HSEsol run on cobalt gallium selenide Co4GaSe8 in F-43m, (001) surface plane, 10.0-Å-thick slab (remark: doubtful: it includes the strain energy of another functional's geometry) finished: γ_surf = 0.43 J/m^2
PBEsol+DMFT run on Co2 La1 P1 Si1 in I4mm, neutral missing P atom (v_{P}), simulation box of 25 atoms finished: maximum long-time d-shell magnetic moment in the paramagnetic phase = 0.313 μ_B, largest instantaneous d-shell moment m_inst = 1.417 μ_B
r2SCAN+SOC run on Co1 S1 Te1, substitutional B impurity at the S site (B_{S}) in a sheet, 1 out of 12 (remark: doubtful) finished: vacuum work function = 4.54 eV
DFT-HSE06 run on bixbyite In2O3, substitutional Gd impurity at the In site (Gd_{In}) (site 2 of 2), 1 out of 16 (remark: doubtful: it includes the strain energy of another functional's geometry) finished: substitution energy = -4.40 eV
DFT-r2SCAN run on thallium mercury selenide Tl2Hg3Se4 in C2/c finished: a = 12.28 angstrom, b-axis lattice constant = 6.965 angstrom, lattice parameter c = 13.66 angstrom
DFT-PBEsol run on Zr5Ga3O in P63/mcm, Sn substituting for Zr (17-fold site), 1 in 20 finished: density of electronic states g(E) within roughly 0.4 eV on either side of the Fermi level = 0.599 states/eV per atom
HSE06+D3 run on CaI2 in R-3m finished: a = 4.519 angstrom, lattice parameter c = 21.63 angstrom, theoretical density = 3.827 g/cc, mean nearest-neighbour distance = 3.144 angstrom, average spacing between neighboring layers = 7.211 angstrom; vs lab value: CaI2 (P-3m1): density = 3.956 g/cm³
WC run on indium gallium aluminum antimonide InGa6AlSb8 in P1, neutral antisite In on the Ga sublattice (In_{Ga}) (site 6 of 6), 32-atom supercell, elemental reference states (remark: doubtful: it includes the strain energy of another functional's geometry) finished: formation energy E_f = 0.16 eV
HSE03 run on titanium cobalt antimonide Ti6CoSb2 in P-62m, neutral missing Sb atom (v_{Sb}), simulation box of 27 atoms finished: density of electronic states g(E) within roughly 0.4 eV on either side of the Fermi level = 0.859 states/eV per atom
r2SCAN+rVV10 run on barium iridium phosphide BaIrP in Cmce, (110) surface plane, 9.1-Å-thick slab finished: γ_surf = 1.06 J/m^2
r2SCAN+D3(BJ) run on Y3ScO6 in Cmc21, neutral Y-on-Sc antisite, 40-atom cell finished: calculated largest Eg near the Fermi energy = 4.358 eV, calculated occupied-unoccupied gap = 4.358 eV
AM05 run on Sr4MoWO8 in Cmmm (remark: doubtful) finished: mean atomic volume = 14.0 A^3/atom
PET-OMat-S (machine-learned potential) run on V-Mo-Al compound V2MoAl in P4_2/mmc finished: stiffness matrix element C44 = 55.57 GPa, Poisson's ratio from the Hill-averaged bulk and shear moduli = 0.343
BEEF-vdW run on F3 Ir2 O2 in C2/c, (001) surface plane, 13.6-Å-thick slab finished: density of electronic states g(E) within roughly 0.2 eV on either side of the Fermi level = 0.563 states/eV per atom
DFT-r2SCAN run on Cu2 Ge1 Ni2 Si1 Zn4 in P2/m finished: density of electronic states g(E) within roughly 0.4 eV on either side of the Fermi level = 0.258 states/eV per atom, mixing enthalpy with respect to P2/m CuNiZn2Ge and P2/m CuNiZn2Si = -1.214 meV atom⁻¹
DFT-HSE06 run on TaFePt2 in I4/mmm finished: magnetization M = 0.70 μB/atom